{"formula": "unsupported (110) nanosheet comprising 8 cationic layers of orthorhombic Pca21-ZrO2", "case": "top and bottom surfaces each with 3 adsorbed HF per 37 Å² cell, polar direction c", "xc": "r2SCAN+rVV10", "remark": "not checked against measurements", "average Bader charge on the cations of cation plane 1, counting inwards from the surface (mean of the two sides) [e]": 2.74, "average Bader charge on the cations of cation plane 2, counting inwards from the surface (mean of the two sides) [e]": 2.69, "average Bader charge on the cations of cation plane 3, counting inwards from the surface (mean of the two sides) [e]": 2.68, "average Bader charge on the cations of cation plane 4, counting inwards from the surface (mean of the two sides) [e]": 2.68}
{"formula": "unsupported (111) nanosheet comprising 5 cationic layers of orthorhombic Pca21-Hf0.5Zr0.5O2", "case": "[001] polar axis, Hf and Zr on alternating atomic planes, adsorption of 1 H2O per face plus transfer of 1 H⁺ from the positive to the negative face in each 45 Å² cell", "xc": "r2SCAN+rVV10", "remark": "not checked against measurements", "average Bader charge per cation in cation layer 1 from the P+ surface [e]": 2.65, "average Bader charge per cation in cation layer 2 from the P+ surface [e]": 2.67, "average Bader charge per cation in cation layer 3 from the P+ surface [e]": 2.68, "average Bader charge per cation in cation layer 4 from the P+ surface [e]": 2.68, "average Bader charge per cation in cation layer 5 from the P+ surface [e]": 2.67}
{"formula": "a free-standing (111) film of 5 cation layers cut from polar orthorhombic (Pca21) HfO2", "case": "polar axis c, with 1 × (O added as a peroxide) on each face per 45 Å² cell", "xc": "r2SCAN+rVV10", "remark": "not checked against measurements", "average Bader charge per cation in cation layer 1 from the P+ surface [e]": 2.65, "average Bader charge per cation in cation layer 2 from the P+ surface [e]": 2.66, "average Bader charge per cation in cation layer 3 from the P+ surface [e]": 2.67, "average Bader charge per cation in cation layer 4 from the P+ surface [e]": 2.67, "average Bader charge per cation in cation layer 5 from the P+ surface [e]": 2.65}
{"formula": "5-cation-layer unsupported (101) slab of anatase TiO2 (space group I41/amd)", "case": "zero adsorbate coverage", "xc": "r2SCAN+rVV10", "remark": "not checked against measurements", "average Bader charge on the cations of cation plane 1, counting inwards from the surface (mean of the two sides) [e]": 2.30, "average Bader charge on the cations of cation plane 2, counting inwards from the surface (mean of the two sides) [e]": 2.35, "average Bader charge on the cations of cation plane 3, counting inwards from the surface (mean of the two sides) [e]": 2.36}